the gas-phase reaction InMe2(NEt2) → InMe(NEt2) + Me was studied in a collision-limit estimate on CCSD(T)//PBE0-D3(BJ) (remark: not checked against measurements), where its maximum possible log10 k∞ at 200 °C, k∞ in s⁻¹ equals -11.0, its maximum possible log10 k∞ at 300 °C, k∞ in s⁻¹ equals -5.8 and its maximum possible log10 k∞ at 400 °C, k∞ in s⁻¹ equals -2.2.
oxygen vacancy near the interface of (0001)-oriented Al0.25Ga0.75N with Al2O3 (0.8 Å into the amorphous Al2O3 from interface 1, the Ga face, (0001), of Al0.25Ga0.75N against Al2O3, total charge 0, reaction: the O vacancy + H2 → 2 H on its cations) was studied in DFT (r2SCAN) (remark: one path at one site in one model; an end point may not be fully relaxed; more than one step, with one saddle converged; not checked against measurements), where its TS energy referenced to the separated reactants, neutral site and gas-phase H2 equals 1.51 eV.
Within ωB97X-D3(BJ), gaseous Ni(MeCp)F⁺ (doublet, cation of: fluoro(methylcyclopentadienyl)nickel) is found to have a Hirshfeld atomic charge of Ni of 0.47 e, a Hirshfeld (stockholder) charge of the MeCp moiety of 0.79 e, a Hirshfeld atomic charge of F of -0.26 e, a Hirshfeld spin population ρ_spin(Ni) of 1.23, a net spin on the CH₃C₅H₄ ligand in the Hirshfeld scheme of -0.38 and a Hirshfeld spin population ρ_spin(F) of 0.15.
Within B2GP-PLYP-D3(BJ)//ωB97X-D3(BJ), the RuF3 + F⁻ channel of DEA to gaseous RuF4 (remark: not checked against measurements) is found to have a 0 K thermochemical threshold energy of 0.09 eV.
Within PBEsol + Boltzmann transport with a constant mean free path, Nb3Ru5B2 in P4/mbm (r2SCAN structure) (remark: the same calculation in r2SCAN missed its lab check; so anisotropic that a polycrystal's value can lie far from the mean) is found to have a low-field ordinary Hall constant at 295 K for a field applied along the a direction (positive if hole-like) of 6.08 ×10⁻¹⁰ m³/C, an initial slope dρ_H/dB of the ordinary Hall resistivity at 295 K for B ∥ c (negative if electron-like) of 62.3 ×10⁻¹⁰ m³/C and an ordinary ⟨R_H⟩ (295 K, B → 0, orientation average) of 24.8 ×10⁻¹⁰ m³/C.
the gas-phase reaction Al(CH3CH(CH2)CH3)Br2 → Al(CH3CHCH2)Br2 + CH3 was studied in CCSD(T)//PBE0-D3(BJ) (remark: not checked against measurements), where its ΔH_r(T = 298 K) equals 330.2 kJ/mol.
the gas-phase dissociative electron attachment e⁻ + nBuNH2 → NH2CH2CH2 + C2H5⁻ (parent molecule: butylamine) was studied in B2GP-PLYP-D3(BJ)//ωB97X-D3(BJ) (remark: not checked against measurements), where its 0 K thermochemical threshold energy equals 3.96 eV.
Within RPBE//r²SCAN+rVV10, the removal of one surface atom as AlO(g) on bare Al(110) following oxygen adsorption, 1.1 × 10¹⁴ cm⁻² O added (0.90 nm² surface cell) (remark: not checked against measurements; an upper bound) is found to have a ΔE_removal at the most favorable site found, with any ligands drawn from the surface of 4.37 eV.
Within transition-state theory on r²SCAN+rVV10, the reaction O-H* + HfCl4 → O-HfCl3* + HCl at a full inhibitor layer of trimethoxy(propyl)silane (bound by Si(nPr)(OMe)3 + H* → SiC5H13O2* + CH4O; 2.5 per nm²), less one molecule per cell, on amorphous HfO2 surface with an OH density of 6.7 nm⁻² (1.19 nm² surface unit cell, gas-phase pressure of 10 Pa) (remark: not checked against measurements; one patch of a glass that a learned potential made; with estimated vibrations) is found to have a log10 of the first-order rate constant for desorption of the gaseous product in s⁻¹ at 250 °C of 11.0 and a log10 of the reactive sticking coefficient at 250 °C of 0.0.
Within CCSD(T)//PBE0-D3(BJ), the gas-phase reaction HfEt4 + NH3 → HfEt3(NH2) + C2H6 (remark: not checked against measurements; the barrier from the reactants' complex may be much higher) is found to have a ΔH^‡ at 298 K for one step, referenced to isolated reactants of 20.5 kJ/mol.
Within hybrid DFT (HSE06), a pair made of O at an interstitial site and a Si-site vacancy in β-silicon nitride in P63/m (charge -3, spin 1/2, about Cs symmetry, nucleus: Si with 4 N at 1.73 to 1.75 Å, 2.86 Å from the atom with the most spin) (remark: the isotropic part lacks core polarization) is found to have a ²⁹Si A-tensor principal component of least magnitude of -0.46 MHz, a ²⁹Si hyperfine parameter A_2 (principal values ordered by magnitude) of 1.43 MHz and a largest-magnitude principal component of A(²⁹Si) of 1.67 MHz.
the gas-phase dissociative electron attachment e⁻ + Si(NMe2)(OMe)3 → Si(NMe2)(OMe)2 + OCH3⁻ was studied in B2GP-PLYP-D3(BJ)//ωB97X-D3(BJ) (remark: not checked against measurements), where its 0 K thermochemical threshold energy equals 3.74 eV.
the product complex of the gas-phase ligand exchange RhCl3 + AlH(CH3)2 → RhHCl2 + Al(CH3)2Cl (singlet) was studied in ωB97X-D3(BJ), where its total Hirshfeld charge of the reactant 1 fragment equals -0.27 e.
Within rev-vdW-DF2//PBE0-D3(BJ), the gas-phase reaction Al(CH3CH(CH2)CH3)2(Me-amd) → Al(CH3NC(CH2)NCH3)(CH3CH(CH2)CH3) + CH3CH(CH3)CH3 (Me-amd: N,N'-dimethylacetamidinate) (remark: the same calculation in ωB97M-V missed its lab check on main-group barriers) is found to have an activation enthalpy ΔH‡ at 298 K, one step of 222.4 kJ/mol.
polar orthorhombic Hf0.5Zr0.5O2 (space group 29) with cation-site Sc at 6.25% and compensating O vacancies on 1.56% of the O sublattice ((111) epitaxial film, 0% biaxial strain, alloy modeled by one Hf15Zr15Sc2O63 SQS, polarization reversal of 32 formula units along the lowest path found without constraints) was studied in r²SCAN+rVV10 (remark: not checked against measurements; its saddle is one of uniform reversal), where its ferroelectric switching energy barrier equals 45.0 meV per formula unit.
Within r²SCAN with a full core hole, an O atom (of a hydroxyl; neighbours In at 2.19 Å (which has 5 O), In at 2.25 Å (5 O), In at 2.54 Å (6 O); H at 0.978 Å; 0.98 Å from the defect) at interstitial H (charge +1; as a hydroxyl; nearest metals In at 2.6 Å, In at 2.6 Å, In at 2.6 Å, In at 3.1 Å and In at 3.5 Å) in amorphous In2O3 (1 eV broadening, energies calibrated against the measured ZnO peak) (remark: not checked against measurements; a learned potential made the glass) is found to have an O K-edge absorption cross section at the 1st of 2 peaks of 1.58 Mb and a peak absorption cross section at the oxygen K edge (2nd peak out of 2) of 0.83 Mb.